- GaHf (P6̄m2, No. 187), (112̄0) face, 7.8-Å-thick slab: LDA (remark: doubtful: it includes the strain energy of another functional's geometry) surface energy 1.52 J/m2
- Al4AsSb3 (I-42m), neutral Sb-on-As antisite, 32-atom cell, from the pure elements: PBEsol formation energy 0.65 eV